crystal, symmetry, case, method, remark, result
Li2TaBiO6, No. 146, +4.5% shear deformation between [0001] and [11-20], HSE, -, calculated lowest direct band-gap energy E_dir 3.110 eV; median photon energy hν for optical transitions 7.530 eV
VSn4S10, No. 164, -, rVV10, -, density 4.158 g cm⁻³; average distance from each atom to its closest neighbor 2.579 Å; cell length a 3.678 Å; c 28.85 Å; mean S-site bond distance (CN = 3) 2.579 Å
Zr2Ni7, C2/m, -, GGA-PBEsol, -, N(E) within ~0.2 eV of E_F 0.853 states/eV per atom
SrCaSnPbTe4, No. 10, -, r²SCAN, -, harmonic average of the effective mass of holes over crystal directions 0.295 m0
Sb2O2Se, No. 71, -, r²SCAN, -, mean atomic volume 20.7 Å³ per atom
Ni5Ag4, No. 139, -, r²SCAN, -, mean atomic volume 13.6 Å³ per atom
RbRhS2, No. 166, -, r2SCANh, -, calculated bandgap energy 1.96 eV
Cd5Sn3, P4/mmm, -, TM, doubtful: the cell isn't fully relaxed, formation enthalpy 0.00 eV atom⁻¹
alpha-MnMoO4-type chromium vanadate, -, at p = 4.5 GPa, r²SCAN, -, largest Cr–ligand distance in the first coordination shell 2.038 Å; volumetric strain -2.527 %
Mo16AgAu, No. 12, -, GGA-PBEsol, -, mean atomic volume 15.6 Å³ per atom
β′-AgCd, -, +1.5% isotropic strain within the (001) plane, SCAN, doubtful, strain energy per atom 1.238 meV atom⁻¹
Fe5Ge2, C2/m, spins ferromagnetic, GGA-PBEsol, -, formation enthalpy -0.09 eV atom⁻¹